Q: What does HSE06 hybrid DFT give for K2TeCl6 in P21/c?
A: The calculated bandgap is 3.43 eV.

Task: estimate the r2SCAN+U result for Fe3CrSb2P6O24 in R3, #146.
Answer: average QTAIM charge of Fe 2.06 e, average QTAIM charge of Cr 2.05 e, average QTAIM charge of Sb 2.11 e, average QTAIM charge of P 3.89 e and average QTAIM charge of O -1.49 e

Task: estimate the r2SCAN meta-GGA result for PtY4S3 in Cmmm, #65.
Answer: average QTAIM charge of Y 1.79 e, average QTAIM charge of Pt -2.27 e and average QTAIM charge of S -1.62 e

Q: What does r2SCAN meta-GGA give for RhZrHf in P4/mmm, #123?
A: The absorption cross section per unit volume of a small sphere in water from 400 to 700 nm is 13 μm²/μm³ and the absorption cross section per unit volume of a small sphere in water from 700 to 1350 nm is 5.2 μm²/μm³.